According to rev-vdW-DF2, MoCl4 adsorbed on CO-precovered Mo(321) with 7.2 CO per nm² (lateral cell area: 1.11 nm²) (remark: this method missed its lab check on clean surfaces; the layer rearranges into a higher form than its reference, and a lower one may exist; an adsorbed state may be short-lived; it may split as it lands) has a change in E_ads with respect to the pristine surface (positive = less strongly bound) of 2.06 eV.